DFT results

(Al, Ta) co-doped rutile TiO2 with 1 Al and 1 Ta on Ti sites in 8 formula units (lowest arrangement found, (001) film at +2% biaxial strain, space group Cm, the ideal rutile cell's axes a ≤ b) was studied in DFT (LDA) (remark: the same calculation in r2SCAN+rVV10 missed its lab check; the cell is polar, so this may be a frozen ferroelectric's response; r2SCAN+rVV10 missed a lab check of how strain shifts anatase's soft mode; undoped rutile TiO2 comes out much too soft), where its frequency of the soft mode polarized along a equals 78 1/cm, its soft phonon frequency for polarization along b equals 78 1/cm, its frequency of the c-polarised soft phonon equals 120 1/cm, its soft-mode fraction of the ionic dielectric constant along a equals 0.22, its soft-mode dielectric strength normalised to the sum over all polar phonons (E ∥ b) equals 0.22 and its soft-mode dielectric strength normalised to the sum over all polar phonons (E ∥ c) equals 0.22. anatase-phase TiO2 in which 1 Ca and 2 Ta replace Ti atoms in a cell of 8 formula units (lowest arrangement found, stress-free, space group P1, the ideal anatase cell's axes a ≤ b) was studied in r²SCAN+rVV10 (remark: this method missed its lab check; the cell is polar, so this may be a frozen ferroelectric's response), where its frequency of the soft mode polarized along a equals 247 1/cm, its soft phonon frequency for polarization along b equals 161 1/cm, its frequency of the c-polarised soft phonon equals 274 1/cm, its soft-mode fraction of the ionic dielectric constant along a equals 0.30, its soft-mode dielectric strength normalised to the sum over all polar phonons (E ∥ b) equals 0.11 and its soft-mode dielectric strength normalised to the sum over all polar phonons (E ∥ c) equals 0.13. Sn-substituted perovskite BaTiO3 (5 Sn on Ti sites per 8 formula units) (one quasi-random cell, stress-free, space group Amm2, pseudocubic axes a ≤ b ≤ c) was studied in DFT-PBEsol (remark: the same calculation in r2SCAN+rVV10 missed its lab check), where its frequency of the soft mode polarized along a equals 128 1/cm, its soft phonon frequency for polarization along b equals 125 1/cm, its frequency of the c-polarised soft phonon equals 125 1/cm, its soft-mode fraction of the ionic dielectric constant along a equals 0.13, its soft-mode dielectric strength normalised to the sum over all polar phonons (E ∥ b) equals 0.10 and its soft-mode dielectric strength normalised to the sum over all polar phonons (E ∥ c) equals 0.10. a rutile TiO2/HfO2 (001) superlattice (5 and 1 cation planes in turn, stress-free, space group C2/m, the ideal rutile cell's axes a ≤ b) was studied in DFT (LDA) (remark: the same calculation in r2SCAN+rVV10 missed its lab check; the rutile cell can't hold a distortion that may lower it; undoped rutile TiO2 comes out much too soft), where its frequency of the soft mode polarized along a equals 35 1/cm, its soft phonon frequency for polarization along b equals 35 1/cm, its frequency of the c-polarised soft phonon equals 63 1/cm, its soft-mode fraction of the ionic dielectric constant along a equals 0.66, its soft-mode dielectric strength normalised to the sum over all polar phonons (E ∥ b) equals 0.66 and its soft-mode dielectric strength normalised to the sum over all polar phonons (E ∥ c) equals 0.72. Zr-doped anatase TiO2 (1 Zr replacing Ti per 8 f.u.) ((001) film at 0% biaxial strain, space group P-42m, the ideal anatase cell's axes a ≤ b) was studied in r²SCAN+rVV10 (remark: this method missed its lab check; r2SCAN+rVV10 missed a lab check of how strain shifts anatase's soft mode), where its frequency of the soft mode polarized along a equals 99 1/cm, its soft phonon frequency for polarization along b equals 99 1/cm, its frequency of the c-polarised soft phonon equals 306 1/cm, its soft-mode fraction of the ionic dielectric constant along a equals 0.32, its soft-mode dielectric strength normalised to the sum over all polar phonons (E ∥ b) equals 0.32 and its soft-mode dielectric strength normalised to the sum over all polar phonons (E ∥ c) equals 0.45. Within DFT-PBEsol, Ruddlesden-Popper-type Ca3Zr2O7 (stress-free, space group Cmc21, the ideal Ruddlesden-Popper cell's axes a ≤ b) (remark: the same calculation in r2SCAN+rVV10 missed its lab check) is found to have a frequency of the soft mode polarized along a of 188 1/cm, a soft phonon frequency for polarization along b of 188 1/cm, a frequency of the c-polarised soft phonon of 92 1/cm, a soft-mode fraction of the ionic dielectric constant along a of 0.14, a soft-mode dielectric strength normalised to the sum over all polar phonons (E ∥ b) of 0.14 and a soft-mode dielectric strength normalised to the sum over all polar phonons (E ∥ c) of 0.17. perovskite KTaO3 (stress-free, space group Pm-3m, pseudocubic axes a ≤ b ≤ c) was studied in DFT (LDA) (remark: the same calculation in r2SCAN+rVV10 missed its lab check; the soft mode is very sensitive to the pseudopotentials), where its frequency of the soft mode polarized along a equals 104 1/cm, its soft phonon frequency for polarization along b equals 103 1/cm, its frequency of the c-polarised soft phonon equals 103 1/cm, its soft-mode fraction of the ionic dielectric constant along a equals 0.94, its soft-mode dielectric strength normalised to the sum over all polar phonons (E ∥ b) equals 0.94 and its soft-mode dielectric strength normalised to the sum over all polar phonons (E ∥ c) equals 0.94. Within r²SCAN+rVV10, TiO2 in the rutile structure with Al on 1 of the Ti sites and H on 1 of the interstitial sites in 8 formula units (lowest arrangement found, (101) film clamped to the lattice of SnO2, space group P1, the ideal rutile cell's axes) (remark: this method missed its lab check; for one orientation of the dopants; the cell is polar, so this may be a frozen ferroelectric's response; r2SCAN+rVV10 missed a lab check of how strain shifts anatase's soft mode; undoped rutile TiO2 comes out much too soft) is found to have a frequency of the soft mode polarized along a of 60 1/cm, a soft phonon frequency for polarization along b of 60 1/cm, a frequency of the c-polarised soft phonon of 60 1/cm, a soft-mode fraction of the ionic dielectric constant along a of 0.35, a soft-mode dielectric strength normalised to the sum over all polar phonons (E ∥ b) of 0.30 and a soft-mode dielectric strength normalised to the sum over all polar phonons (E ∥ c) of 0.28. Within DFT-PBEsol, anatase-phase TiO2 in which 1 Al and 1 V replace Ti atoms in a cell of 16 formula units (lowest arrangement found, stress-free, space group P1, the ideal anatase cell's axes a ≤ b) (remark: the same calculation in r2SCAN+rVV10 missed its lab check; the cell is polar, so this may be a frozen ferroelectric's response) is found to have a frequency of the soft mode polarized along a of 200 1/cm, a soft phonon frequency for polarization along b of 253 1/cm, a frequency of the c-polarised soft phonon of 326 1/cm, a soft-mode fraction of the ionic dielectric constant along a of 0.13, a soft-mode dielectric strength normalised to the sum over all polar phonons (E ∥ b) of 0.36 and a soft-mode dielectric strength normalised to the sum over all polar phonons (E ∥ c) of 0.14. rutile TiO2 with 1 Mg for Ti and 1 O vacancy in 8 formula units (lowest arrangement found, (101) film clamped to the lattice of RuO2, space group P1, the ideal rutile cell's axes) was studied in DFT-PBEsol (remark: the same calculation in r2SCAN+rVV10 missed its lab check; for one orientation of the dopants; the cell is polar, so this may be a frozen ferroelectric's response; r2SCAN+rVV10 missed a lab check of how strain shifts anatase's soft mode; undoped rutile TiO2 comes out much too soft), where its frequency of the soft mode polarized along a equals 83 1/cm, its soft phonon frequency for polarization along b equals 83 1/cm, its frequency of the c-polarised soft phonon equals 95 1/cm, its soft-mode fraction of the ionic dielectric constant along a equals 0.14, its soft-mode dielectric strength normalised to the sum over all polar phonons (E ∥ b) equals 0.12 and its soft-mode dielectric strength normalised to the sum over all polar phonons (E ∥ c) equals 0.21. a (001) superlattice of rutile TiO2 and SiO2 (1 and 3 cation planes in turn, stress-free, space group Cmmm, the ideal rutile cell's axes a ≤ b) was studied in DFT-PBEsol (remark: the same calculation in r2SCAN+rVV10 missed its lab check; undoped rutile TiO2 comes out much too soft), where its frequency of the soft mode polarized along a equals 136 1/cm, its soft phonon frequency for polarization along b equals 136 1/cm, its frequency of the c-polarised soft phonon equals 292 1/cm, its soft-mode fraction of the ionic dielectric constant along a equals 0.46, its soft-mode dielectric strength normalised to the sum over all polar phonons (E ∥ b) equals 0.46 and its soft-mode dielectric strength normalised to the sum over all polar phonons (E ∥ c) equals 0.13. perovskite SrTiO3 with 2 Y substituting for Sr and 1 Sr vacancy per 4 formula units (lowest arrangement found, stress-free, space group Pm, pseudocubic axes a ≤ b ≤ c) was studied in DFT (LDA) (remark: the same calculation in r2SCAN+rVV10 missed its lab check; the cell is polar, so this may be a frozen ferroelectric's response; omits the quantum motion that keeps real SrTiO3 non-polar), where its frequency of the soft mode polarized along a equals 108 1/cm, its soft phonon frequency for polarization along b equals 272 1/cm, its frequency of the c-polarised soft phonon equals 140 1/cm, its soft-mode fraction of the ionic dielectric constant along a equals 0.13, its soft-mode dielectric strength normalised to the sum over all polar phonons (E ∥ b) equals 0.27 and its soft-mode dielectric strength normalised to the sum over all polar phonons (E ∥ c) equals 0.28. anatase TiO2 ((112) film at -2% biaxial strain, space group C2/c, the ideal anatase cell's axes a ≤ b) was studied in DFT-PBEsol (remark: the same calculation in r2SCAN+rVV10 missed its lab check; r2SCAN+rVV10 missed a lab check of how strain shifts anatase's soft mode), where its frequency of the soft mode polarized along a equals 225 1/cm, its soft phonon frequency for polarization along b equals 225 1/cm, its frequency of the c-polarised soft phonon equals 338 1/cm, its soft-mode fraction of the ionic dielectric constant along a equals 0.45, its soft-mode dielectric strength normalised to the sum over all polar phonons (E ∥ b) equals 0.45 and its soft-mode dielectric strength normalised to the sum over all polar phonons (E ∥ c) equals 0.96. perovskite-phase SrTiO3 with Y occupying 3 of the Sr sites and Al occupying 3 of the Ti sites in 8 formula units (one quasi-random cell, stress-free, space group P1, pseudocubic axes a ≤ b ≤ c) was studied in DFT-PBEsol (remark: the same calculation in r2SCAN+rVV10 missed its lab check; the cell is polar, so this may be a frozen ferroelectric's response; omits the quantum motion that keeps real SrTiO3 non-polar), where its frequency of the soft mode polarized along a equals 86 1/cm, its soft phonon frequency for polarization along b equals 47 1/cm, its frequency of the c-polarised soft phonon equals 167 1/cm, its soft-mode fraction of the ionic dielectric constant along a equals 0.51, its soft-mode dielectric strength normalised to the sum over all polar phonons (E ∥ b) equals 0.41 and its soft-mode dielectric strength normalised to the sum over all polar phonons (E ∥ c) equals 0.13. Within DFT-PBEsol, Ge-substituted rutile TiO2 (1 Ge_Ti per 8-f.u. cell) ((101) film clamped to the lattice of IrO2, space group P-1, the ideal rutile cell's axes) (remark: the same calculation in r2SCAN+rVV10 missed its lab check; r2SCAN+rVV10 missed a lab check of how strain shifts anatase's soft mode; undoped rutile TiO2 comes out much too soft) is found to have a frequency of the soft mode polarized along a of 74 1/cm, a soft phonon frequency for polarization along b of 74 1/cm, a frequency of the c-polarised soft phonon of 100 1/cm, a soft-mode fraction of the ionic dielectric constant along a of 0.26, a soft-mode dielectric strength normalised to the sum over all polar phonons (E ∥ b) of 0.25 and a soft-mode dielectric strength normalised to the sum over all polar phonons (E ∥ c) of 0.50. the perovskite polymorph of SrTiO3 ((110) film at +1% biaxial strain, space group Cc, pseudocubic axes a ≤ b) was studied in DFT-PBEsol (remark: the same calculation in r2SCAN+rVV10 missed its lab check; the cell is polar, so this may be a frozen ferroelectric's response; r2SCAN+rVV10 missed a lab check of how strain shifts anatase's soft mode; omits the quantum motion that keeps real SrTiO3 non-polar), where its frequency of the soft mode polarized along a equals 49 1/cm, its soft phonon frequency for polarization along b equals 49 1/cm, its frequency of the c-polarised soft phonon equals 34 1/cm, its soft-mode fraction of the ionic dielectric constant along a equals 0.16, its soft-mode dielectric strength normalised to the sum over all polar phonons (E ∥ b) equals 0.16 and its soft-mode dielectric strength normalised to the sum over all polar phonons (E ∥ c) equals 0.25. Within DFT-PBEsol, rutile TiO2 ((100) film clamped to the lattice of SnO2, space group Pnn2, the ideal rutile cell's axes) (remark: the same calculation in r2SCAN+rVV10 missed its lab check; the cell is polar, so this may be a frozen ferroelectric's response; r2SCAN+rVV10 missed a lab check of how strain shifts anatase's soft mode; undoped rutile TiO2 comes out much too soft) is found to have a frequency of the soft mode polarized along a of 153 1/cm, a soft phonon frequency for polarization along b of 175 1/cm, a frequency of the c-polarised soft phonon of 285 1/cm, a soft-mode fraction of the ionic dielectric constant along a of 0.41, a soft-mode dielectric strength normalised to the sum over all polar phonons (E ∥ b) of 0.60 and a soft-mode dielectric strength normalised to the sum over all polar phonons (E ∥ c) of 0.76. Hf-substituted rutile TiO2 (1 Hf_Ti per 8-f.u. cell) ((110) film clamped to the lattice of IrO2, space group Imm2, the ideal rutile cell's axes a ≤ b) was studied in r²SCAN+rVV10 (remark: this method missed its lab check; functionals give different space groups; for one orientation of the dopants; the cell is polar, so this may be a frozen ferroelectric's response; r2SCAN+rVV10 missed a lab check of how strain shifts anatase's soft mode; undoped rutile TiO2 comes out much too soft), where its frequency of the soft mode polarized along a equals 23 1/cm, its soft phonon frequency for polarization along b equals 23 1/cm, its frequency of the c-polarised soft phonon equals 109 1/cm, its soft-mode fraction of the ionic dielectric constant along a equals 0.46, its soft-mode dielectric strength normalised to the sum over all polar phonons (E ∥ b) equals 0.46 and its soft-mode dielectric strength normalised to the sum over all polar phonons (E ∥ c) equals 0.39. Within DFT (LDA), Ruddlesden-Popper Ca2ZrO4 ((001) film at 0% biaxial strain, space group Pbca, the ideal Ruddlesden-Popper cell's axes a ≤ b) (remark: the same calculation in r2SCAN+rVV10 missed its lab check; r2SCAN+rVV10 missed a lab check of how strain shifts anatase's soft mode) is found to have a frequency of the soft mode polarized along a of 88 1/cm, a soft phonon frequency for polarization along b of 88 1/cm, a frequency of the c-polarised soft phonon of 204 1/cm, a soft-mode fraction of the ionic dielectric constant along a of 0.16, a soft-mode dielectric strength normalised to the sum over all polar phonons (E ∥ b) of 0.16 and a soft-mode dielectric strength normalised to the sum over all polar phonons (E ∥ c) of 0.31. Hf-substituted perovskite SrTiO3 (1 Hf on Ti sites per 4 formula units) ((001) film at -3% biaxial strain, space group P4, pseudocubic axes a ≤ b) was studied in r²SCAN+rVV10 (remark: this method missed its lab check; for one orientation of the dopants; the cell is polar, so this may be a frozen ferroelectric's response; r2SCAN+rVV10 missed a lab check of how strain shifts anatase's soft mode; omits the quantum motion that keeps real SrTiO3 non-polar), where its frequency of the soft mode polarized along a equals 140 1/cm, its soft phonon frequency for polarization along b equals 140 1/cm, its frequency of the c-polarised soft phonon equals 140 1/cm, its soft-mode fraction of the ionic dielectric constant along a equals 0.16, its soft-mode dielectric strength normalised to the sum over all polar phonons (E ∥ b) equals 0.16 and its soft-mode dielectric strength normalised to the sum over all polar phonons (E ∥ c) equals 0.18. Within r²SCAN+rVV10, (Sr, Ta) co-doped rutile TiO2 with 1 Sr and 2 Ta on Ti sites in 8 formula units (lowest arrangement found, stress-free, space group Cm, the ideal rutile cell's axes a ≤ b) (remark: this method missed its lab check; the cell is polar, so this may be a frozen ferroelectric's response; undoped rutile TiO2 comes out much too soft) is found to have a frequency of the soft mode polarized along a of 191 1/cm, a soft phonon frequency for polarization along b of 191 1/cm, a frequency of the c-polarised soft phonon of 111 1/cm, a soft-mode fraction of the ionic dielectric constant along a of 0.19, a soft-mode dielectric strength normalised to the sum over all polar phonons (E ∥ b) of 0.19 and a soft-mode dielectric strength normalised to the sum over all polar phonons (E ∥ c) of 0.35. a periodic (110) heterostructure of alternating SrTiO3 and BaTiO3 perovskite layers (1 and 3 cation planes in turn, stress-free, space group Pm, pseudocubic axes a ≤ b) was studied in r²SCAN+rVV10 (remark: this method missed its lab check; the cell is polar, so this may be a frozen ferroelectric's response; omits the quantum motion that keeps real SrTiO3 non-polar), where its frequency of the soft mode polarized along a equals 166 1/cm, its soft phonon frequency for polarization along b equals 166 1/cm, its frequency of the c-polarised soft phonon equals 154 1/cm, its soft-mode fraction of the ionic dielectric constant along a equals 0.22, its soft-mode dielectric strength normalised to the sum over all polar phonons (E ∥ b) equals 0.22 and its soft-mode dielectric strength normalised to the sum over all polar phonons (E ∥ c) equals 0.57. Ga-doped rutile TiO2 (3 Ga on Ti sites and 1 on interstitial sites per 16 f.u.) (lowest arrangement found, stress-free, space group P1, the ideal rutile cell's axes a ≤ b) was studied in r²SCAN+rVV10 (remark: this method missed its lab check; the rutile cell can't hold a distortion that may lower it; undoped rutile TiO2 comes out much too soft), where its frequency of the soft mode polarized along a equals 223 1/cm, its soft phonon frequency for polarization along b equals 198 1/cm, its frequency of the c-polarised soft phonon equals 265 1/cm, its soft-mode fraction of the ionic dielectric constant along a equals 0.30, its soft-mode dielectric strength normalised to the sum over all polar phonons (E ∥ b) equals 0.16 and its soft-mode dielectric strength normalised to the sum over all polar phonons (E ∥ c) equals 0.19. rutile TiO2 with 1 Bi for Ti and 1 Ta for Ti in 8 formula units (lowest arrangement found, stress-free, space group Cm, the ideal rutile cell's axes a ≤ b) was studied in DFT-PBEsol (remark: the same calculation in r2SCAN+rVV10 missed its lab check; the cell is polar, so this may be a frozen ferroelectric's response; undoped rutile TiO2 comes out much too soft), where its frequency of the soft mode polarized along a equals 196 1/cm, its soft phonon frequency for polarization along b equals 196 1/cm, its frequency of the c-polarised soft phonon equals 89 1/cm, its soft-mode fraction of the ionic dielectric constant along a equals 0.44, its soft-mode dielectric strength normalised to the sum over all polar phonons (E ∥ b) equals 0.44 and its soft-mode dielectric strength normalised to the sum over all polar phonons (E ∥ c) equals 0.25. Within DFT (LDA), rutile TiO2 with 2 Hf for Ti in 8 formula units (one quasi-random cell, stress-free, space group P1, the ideal rutile cell's axes a ≤ b) (remark: the same calculation in r2SCAN+rVV10 missed its lab check; the cell is polar, so this may be a frozen ferroelectric's response; undoped rutile TiO2 comes out much too soft) is found to have a frequency of the soft mode polarized along a of 56 1/cm, a soft phonon frequency for polarization along b of 42 1/cm, a frequency of the c-polarised soft phonon of 188 1/cm, a soft-mode fraction of the ionic dielectric constant along a of 0.29, a soft-mode dielectric strength normalised to the sum over all polar phonons (E ∥ b) of 0.17 and a soft-mode dielectric strength normalised to the sum over all polar phonons (E ∥ c) of 0.68. Within DFT (LDA), rutile TiO2 ((111) film strained 25% of the way to the lattice of RuO2, space group C2/m, the ideal rutile cell's axes a ≤ b) (remark: the same calculation in r2SCAN+rVV10 missed its lab check; r2SCAN+rVV10 missed a lab check of how strain shifts anatase's soft mode; undoped rutile TiO2 comes out much too soft) is found to have a frequency of the soft mode polarized along a of 109 1/cm, a soft phonon frequency for polarization along b of 109 1/cm, a frequency of the c-polarised soft phonon of 87 1/cm, a soft-mode fraction of the ionic dielectric constant along a of 0.64, a soft-mode dielectric strength normalised to the sum over all polar phonons (E ∥ b) of 0.64 and a soft-mode dielectric strength normalised to the sum over all polar phonons (E ∥ c) of 0.28. perovskite SrTiO3 with 2 Ta for Ti and 1 Sr vacancy in 4 formula units (lowest arrangement found, stress-free, space group C2, pseudocubic axes a ≤ b ≤ c) was studied in DFT-PBEsol (remark: the same calculation in r2SCAN+rVV10 missed its lab check; the cell is polar, so this may be a frozen ferroelectric's response; omits the quantum motion that keeps real SrTiO3 non-polar), where its frequency of the soft mode polarized along a equals 29 1/cm, its soft phonon frequency for polarization along b equals 43 1/cm, its frequency of the c-polarised soft phonon equals 63 1/cm, its soft-mode fraction of the ionic dielectric constant along a equals 0.50, its soft-mode dielectric strength normalised to the sum over all polar phonons (E ∥ b) equals 0.35 and its soft-mode dielectric strength normalised to the sum over all polar phonons (E ∥ c) equals 0.10. Within DFT-PBEsol, a rutile TiO2/GeO2 (110) superlattice (1 and 1 cation planes in turn, stress-free, space group Pmm2, the ideal rutile cell's axes a ≤ b) (remark: the same calculation in r2SCAN+rVV10 missed its lab check; functionals disagree on whether it's polar; the cell is polar, so this may be a frozen ferroelectric's response; undoped rutile TiO2 comes out much too soft) is found to have a frequency of the soft mode polarized along a of 98 1/cm, a soft phonon frequency for polarization along b of 98 1/cm, a frequency of the c-polarised soft phonon of 87 1/cm, a soft-mode fraction of the ionic dielectric constant along a of 0.16, a soft-mode dielectric strength normalised to the sum over all polar phonons (E ∥ b) of 0.16 and a soft-mode dielectric strength normalised to the sum over all polar phonons (E ∥ c) of 0.53. Within DFT-PBEsol, rs-MgO ((001) film clamped to the lattice of VN, space group I4/mmm, pseudocubic axes a ≤ b) (remark: the same calculation in r2SCAN+rVV10 missed its lab check; r2SCAN+rVV10 missed a lab check of how strain shifts anatase's soft mode) is found to have a frequency of the soft mode polarized along a of 497 1/cm, a soft phonon frequency for polarization along b of 497 1/cm, a frequency of the c-polarised soft phonon of 303 1/cm, a soft-mode fraction of the ionic dielectric constant along a of 1, a soft-mode dielectric strength normalised to the sum over all polar phonons (E ∥ b) of 1 and a soft-mode dielectric strength normalised to the sum over all polar phonons (E ∥ c) of 1. Within r²SCAN+rVV10, (Mg, Ta) co-doped rutile TiO2 with 1 Mg and 2 Ta on Ti sites in 16 formula units (lowest arrangement found, stress-free, space group Cm, the ideal rutile cell's axes a ≤ b) (remark: this method missed its lab check; the rutile cell can't hold a distortion that may lower it; functionals disagree on how polar it is; the cell is polar, so this may be a frozen ferroelectric's response; undoped rutile TiO2 comes out much too soft) is found to have a frequency of the soft mode polarized along a of 112 1/cm, a soft phonon frequency for polarization along b of 112 1/cm, a frequency of the c-polarised soft phonon of 46 1/cm, a soft-mode fraction of the ionic dielectric constant along a of 0.12, a soft-mode dielectric strength normalised to the sum over all polar phonons (E ∥ b) of 0.12 and a soft-mode dielectric strength normalised to the sum over all polar phonons (E ∥ c) of 0.66. Within DFT-PBEsol, anatase TiO2 with 4 F for O and 1 Ti vacancy in 8 formula units (lowest arrangement found, stress-free, space group P2, the ideal anatase cell's axes a ≤ b) (remark: the same calculation in r2SCAN+rVV10 missed its lab check) is found to have a frequency of the soft mode polarized along a of 68 1/cm, a soft phonon frequency for polarization along b of 68 1/cm, a frequency of the c-polarised soft phonon of 336 1/cm, a soft-mode fraction of the ionic dielectric constant along a of 0.11, a soft-mode dielectric strength normalised to the sum over all polar phonons (E ∥ b) of 0.11 and a soft-mode dielectric strength normalised to the sum over all polar phonons (E ∥ c) of 0.22. perovskite SrTiO3 with 6 Ba for Sr in 8 formula units (one quasi-random cell, stress-free, space group Cm, pseudocubic axes a ≤ b ≤ c) was studied in r²SCAN+rVV10 (remark: this method missed its lab check; the cell is polar, so this may be a frozen ferroelectric's response; omits the quantum motion that keeps real SrTiO3 non-polar), where its frequency of the soft mode polarized along a equals 163 1/cm, its soft phonon frequency for polarization along b equals 165 1/cm, its frequency of the c-polarised soft phonon equals 165 1/cm, its soft-mode fraction of the ionic dielectric constant along a equals 0.44, its soft-mode dielectric strength normalised to the sum over all polar phonons (E ∥ b) equals 0.18 and its soft-mode dielectric strength normalised to the sum over all polar phonons (E ∥ c) equals 0.18.